Calculated properties

1. CrMn2FeN (P4/mmm): r2SCAN second-order elastic constant C44 28.6 GPa
2. PdCr3S6 (R-3): r2SCAN (remark: elastically unstable) second-order elastic constant C44 -2.8 GPa, second-order elastic constant C14 3.4 GPa
3. Ag2CuTeSe4 (I-4): r²SCAN+rVV10 second-order elastic constant C16 3.1 GPa
4. Nb5Fe (P4/mmm): r2SCAN second-order elastic constant C66 20.1 GPa
5. CsMo6Se7 (R-3): r2SCAN second-order elastic constant C14 2.1 GPa
6. Ba2Pt4Ga3Sn (P-4m2): r2SCAN second-order elastic constant C44 26.6 GPa, second-order elastic constant C66 6.7 GPa
7. SrCa2LaRu (P4/mmm): r2SCAN second-order elastic constant C12 16.8 GPa
8. zeta-MnZn13: r2SCAN second-order elastic constant C46 -10.3 GPa
9. Cu3MnSe4 (I-42m): r2SCAN second-order elastic constant C66 20.0 GPa
10. Sr2CuZn4Ga3 (P-4m2): r2SCAN second-order elastic constant C12 14.5 GPa, second-order elastic constant C44 16.9 GPa
11. Mg6Ni5Rh (Cmmm): r2SCAN second-order elastic constant C66 29.9 GPa
12. Sc3Zr3FeBi2 (P-62m): r2SCAN second-order elastic constant C33 101 GPa
13. TiW4 (C2/m): r2SCAN second-order elastic constant C15 3.6 GPa
14. In2CrTe4 (P-3m1): r²SCAN+rVV10 second-order elastic constant C44 6.0 GPa
15. ScMo6S8 (P1): r2SCAN second-order elastic constant C14 1.9 GPa
16. InIrO4 (I4_1md): r2SCAN second-order elastic constant C66 11.9 GPa